DFT results

Q: What does r2SCAN give for Y-site Lu in YTaN2 (space group #166) (1 out of 7)?
A: The lattice constant a is 3.229 Å, the lattice constant c is 16.05 Å, the mean distance from the doped site to its 6 nearest neighbours is 2.353 Å and the change in volume per atom is -0.605 %.

Task: estimate the r2SCAN result for a neutral In vacancy defect (site 6 of 7) in In7AlP6As2 (space group #160) (48 atoms per supercell, pure elements as reference).
Answer: defect formation energy 3.54 eV

Q: What does r2SCAN give for Ti-site vanadium (site 4 of 4) in Magnéli phase Ti4O7 (1 out of 16)?
A: The density of states within about 0.4 eV of the Fermi level is 0.447 states/eV per atom, the spin polarisation near the Fermi level is 56.39 % and the largest spin moment on one atom is 1.896 μB.

Q: What does PBEsol give for a (010) film of BaSr2Ga2Si2 (roughly 12 angstroms thick, using the ordered phase's crystallographic axes, outermost barium atoms replaced by sodium)?
A: The mean distance to the nearest neighbour is 2.807 Å, the height between the outermost atoms is 9.792 Å and the distance from a replaced site to the nearest atom of the rest of the film is 3.106 Å.

Q: What does PBEsol+DMFT give for the (100) surface of BaMn2PAs (space group I4mm) (3.8 Å film)?
A: The calculated band gap is 0.00 eV.

Q: What does r2SCAN give for chalcopyrite LiGaSe2?
A: The mean electron mass is 0.28 electron masses.

Q: What does PBEsol give for the (100) surface of Co3B (space group Pnma) (7.6 Å film)?
A: The work function is 4.81 eV.

Q: What does PBEsol give for a neutral Ru vacancy in SrRuAgP (space group P4/nmm) (32-atom cell, from the pure elements)?
A: The defect formation energy is 2.12 eV.

Q: What does mBEEF give for Pd4AuIn3 (space group #123)?
A: The density of states within about 0.4 eV of the Fermi level is 0.356 states/eV per atom.

Task: estimate the r2SCAN result for Ag3Al2GaS6 (space group #157).
Answer: elastic Debye temperature 322.1 K

Task: estimate the HSE06+D3(BJ) result for Cu2VS4 (space group #111).
Answer: density of states within about 0.2 eV of the Fermi level 0.633 states/eV per atom

Task: estimate the HSE06 result for an In2V2O7(110) slab (space group #12) (slab thickness = 10.3 Å).
Answer: calculated band gap 1.13 eV